DFT results

At the ωB97X-D3(BJ) level, the transition state of the gas-phase ligand exchange TaF5 + SiH2I2 → TaF4I + SiH2FI (singlet path) shows a distance between the Si and F atoms of the bond being made of 1.83 angstrom and a Mayer bond index for the forming Si-F bond of 0.56.